Computed values

* monoclinic ZrHfI4Cl2 (space group C2), -2% biaxial strain in the (001) plane: DFT-LDA (remark: doubtful) mean density of states in a window of roughly ±0.2 eV centred on E_F 0.474 states/eV per atom
* cubic Cr3Ge (space group Fm-3m), +0.5% biaxial strain in the (111) plane: TASK net magnetization 0.7 μB per atom
* Cd3Zn3S2Te4 (space group P3m1): r2SCAN meta-GGA mean atomic volume 29 Å³ per atom
* trigonal Ti3Ta2C2N3 (space group P3m1): DFT (PBEsol) mean density of states in a window of roughly ±0.2 eV centred on E_F 0.790 states/eV per atom
* PuSb (space group Fm-3m): DFT-LDA heat of formation -0.6 eV/atom; vs lab value: formation enthalpy = -150 kJ/mol (298 K)
* TiCr2AlC2 (space group P63/mmc), +2% uniaxial strain along [0001], other dimensions held: HISS net magnetization 0.8 μB per atom
* triclinic C5H4As2O3Se2 (space group P-1), at 2 GPa: r2SCAN+D3(BJ) CBM effective mass 1.43 m₀
* tetragonal GeS (space group P4/nmm): HSE06 hybrid DFT calculated bandgap energy 1.1 eV; vs lab value: GeS (orthorhombic, Pnma): band gap = 1.8 eV
* tetragonal HgBeGe2As4 (space group I-42m): DFT (PBEsol) mean atomic volume 22 Å³ per atom
* monoclinic C38H22 (space group P2_1/c), at 2 GPa: TASK (remark: doubtful) CBM effective mass 3.03 m₀
* V2NiAl2B2 (space group Cmmm): RPA@r2SCAN (remark: doubtful: it includes the strain energy of another functional's geometry) heat of formation -0.6 eV/atom
* cubic InAg (space group Pm-3m): r2SCAN meta-GGA mean density of states in a window of roughly ±0.2 eV centred on E_F 0.374 states/eV per atom, mean Fermi speed 12.46 10⁵ m/s
* Rh2Ni (space group P-3m1): r2SCAN meta-GGA net magnetization 0.6 μB per atom
* In4Al3Sb2As5 (space group R3m), -2.4% biaxial strain in the (10-10) plane, other dimensions held: r2SCAN meta-GGA average nearest-neighbor distance 2.533 angstrom, minimum distance from Al to its nearest neighbors 2.408 angstrom, longest Al bond length in the first coordination shell 2.624 angstrom
* PbSnMgSe3 (space group Imm2): DFT (PBEsol) mean atomic volume 25 Å³ per atom
* tetragonal Ga2Ir4Sr4SiGe (space group I4mm): DFT (PBEsol) heat of formation -0.6 eV/atom
* monoclinic BeAs2 (space group C2/c), +0.8% biaxial strain in the (001) plane: HSE06 hybrid DFT mean atomic volume 19 Å³ per atom
* monoclinic CoNbTa2Zr2 (space group C2/m), +1% uniaxial strain along [001]: r2SCAN meta-GGA longest Zr bond length in the first coordination shell 3.385 angstrom, average transverse strain -0.320 %
* monoclinic Pb2Se3 (space group C2/c): M06-SX calculated bandgap energy 1.1 eV
* cubic GaNiMo6 (space group Pm-3): SevenNet-0 (machine-learned potential) heat of formation -0.2 eV/atom
* rhombohedral PtP (space group R-3m), -4.5% biaxial strain in the (0001) plane: r2SCAN meta-GGA (remark: doubtful) strain energy per atom 8.272 meV/atom
* monoclinic OsS2Br12 (space group C2/m): rVV10 mean atomic volume 31 Å³ per atom
* rhombohedral Hg2SnPb2Se5 (space group R3m): SevenNet-l3i5 (machine-learned potential) heat of formation -0.3 eV/atom
* hexagonal Zn3Pd2Ce (space group P6/mmm), on the lattice of CeFe2Zn3: PBEsol+SOC mean density of states in a window of roughly ±0.4 eV centred on E_F 1.520 states/eV per atom, highest spin magnetic moment among all atomic sites 0.029 μB